Calculated properties

A free-standing 0.63 nm thick (100) film of W (space group Im-3m) (4 atomic layers, 300 K, current along [001]) was studied in PBEsol on rescaled r2SCAN geometries (remark: not checked against measurements; functionals differ widely on its moments), where its ballistic conductance per width (Fermi level shifted by -0.2 eV) equals 9.43 G₀/nm, its ballistic conductance per width (Fermi level shifted by -0.1 eV) equals 9.15 G₀/nm, its ballistic conductance per width (Fermi level shifted by +0.1 eV) equals 8.79 G₀/nm and its ballistic conductance per width (Fermi level shifted by +0.2 eV) equals 8.41 G₀/nm.